gallium phosphide (GaP), Zn<sub>Ga</sub>–Mg<sub>Ga</sub> complex by r2SCAN => (2-/-) charge transition level above the VBM 0.30 eV